| compound | space group | system | theory | result |
|---|---|---|---|---|
| Hg2Be2SeTe3 | P3m1 | +0.8% biaxial strain in the (10-10) plane | PBEsol | volume 26.9 Å³/atom |
| VSn2SSe5 | P3m1 | at the lattice parameters of TaSn2SSe5 | r²SCAN+D3(BJ) | density of states within about 0.2 eV of the Fermi level 0.280 states/eV per atom; spin polarisation near the Fermi level 80.29 %; largest spin moment on one atom 1.486 μB |